Simulation summary

formula	symmetry	case	theory	density of states within about 0.4 eV of the Fermi level [states/eV per atom]
V₆PtIn	No. 200	Au_Pt center, 1 out of 4	HSE	0.732